First-principles data

r²SCAN gives the LiSiB₆(11-23) surface (space group No. 166) a surface energy σ of 2.09 J/m^2.
r2SCAN+rVV10 gives the GaCo₈Ca₃SrKGe₇(0 0 1) surface (space group No. 107) a surface energy σ of 0.26 J/m^2.
r²SCAN predicts that the Cd₇Hg₈CuO₁₆(0 1 0) surface (space group No. 12) has a surface energy σ of 0.76 J/m^2.
r²SCAN predicts that the Ru₄TaHf₃(2 1 1) surface (space group No. 229) has a surface energy σ of 2.56 J/m^2.
r2SCAN+rVV10 predicts that the AlHg₂CuSe₄(1 0 1) surface (space group No. 82) (remark: may be polar) has a surface energy σ of 0.52 J/m^2.
r2SCAN+rVV10 gives the MgCaCl₄(1 0 3) surface (space group No. 88) a surface energy σ of 0.41 J/m^2.
r²SCAN predicts that the Mo₇Na₂N₁₂(0 0 1) surface (space group No. 8) has a surface energy σ of 0.77 J/m^2.
r²SCAN predicts that the (001) surface of Ti2VCN2 (space group I4/mmm) has a surface energy σ of 1.07 J/m^2.
r²SCAN gives the TaAgO₃(1 0 -1) surface (space group No. 12) a surface energy σ of 0.70 J/m^2.
r²SCAN predicts that the Hf₂O₅H₂(1 0 0) surface (space group No. 14) has a surface energy σ of 0.23 J/m^2.
PBEsol predicts that the Zr₂HfGe(1 1 0) surface (space group No. 86) has a surface energy σ of 1.86 J/m^2.
r²SCAN predicts that the (001) surface of Sc15VRu8OsPt7 (space group Cm) has a surface energy σ of 1.89 J/m^2.
r²SCAN gives the Rh₂NiTi(1 1 1) surface (space group No. 131) (no spin) a surface energy σ of 2.58 J/m^2.
r2SCAN+rVV10 gives the VCuCs₂Te₄(0 0 1) surface (space group No. 70) a surface energy σ of 0.17 J/m^2.
r²SCAN predicts that the Al₂Ag₆V(0 0 1) surface (space group No. 139) has a surface energy σ of 0.92 J/m^2.
r²SCAN predicts that the TiGa₇Mg₁₅CuAg₈S₃₂(1 0 1) surface (space group No. 1) has a surface energy σ of 0.58 J/m^2.
r²SCAN predicts that the AlB2-type MnB₂(10-11) surface has a surface energy σ of 1.74 J/m^2.
r2SCAN+rVV10 predicts that the Zr₂₅Ni₂Br₄₈(0001) surface (space group No. 160) has a surface energy σ of 0.15 J/m^2.
r²SCAN gives the (11-1) surface of YSc7O12 (space group C2/c) a surface energy σ of 1.11 J/m^2.
r2SCAN+rVV10 predicts that the Ir₂CsB₂(0 0 1) surface (space group No. 139) (another cut) has a surface energy σ of 0.78 J/m^2.
r²SCAN predicts that the (210) surface of Ba2SmSbO6 (space group Fm-3m) has a surface energy σ of 1.32 J/m^2.
r²SCAN gives the (11-20) surface of D019 Fe3Ge (space group P63/mmc) a surface energy σ of 1.81 J/m^2.
r²SCAN gives the Zn₂AgBSe₄(1 1 0) surface (space group No. 121) a surface energy σ of 0.34 J/m^2.
r2SCAN+rVV10 predicts that the Bi₂LuNa₃Te₆(0 0 1) surface (space group No. 12) has a surface energy σ of 0.45 J/m^2.
r²SCAN predicts that the (100) surface of Sr24HfOsW6N32 (space group P1) (remark: may be polar) has a surface energy σ of 0.83 J/m^2.
r²SCAN predicts that the (001) surface of CaPd2Ga2 (space group P4/nmm) has a surface energy σ of 1.06 J/m^2.
r²SCAN gives the W₃Al₂N₆(0001) surface (space group No. 182) a surface energy σ of 2.64 J/m^2.
r²SCAN gives the SnGaNiCoGe(0001) surface (space group No. 156) (no spin) a surface energy σ of 0.63 J/m^2.
r2SCAN+rVV10 gives the SnRa₃Si₃Se(1 0 0) surface (space group No. 9) a surface energy σ of 0.52 J/m^2.
r²SCAN predicts that the Ga₈Pd₃Tm₃(1 3 0) surface (space group No. 71) has a surface energy σ of 1.37 J/m^2.
PBEsol gives the (041) surface of TiTaN3 (space group Cmcm) a surface energy σ of 1.54 J/m^2.
r²SCAN gives the CuNi₃N(1 0 0) surface (space group No. 221) (no spin) a surface energy σ of 1.71 J/m^2.